## Ru6Al4SiGe (C2/m, no. 12)
DFT-r2SCAN results
shortest Si nearest-neighbour distance: 2.507 angstrom
distance from Si to its farthest first-shell neighbor: 2.574 angstrom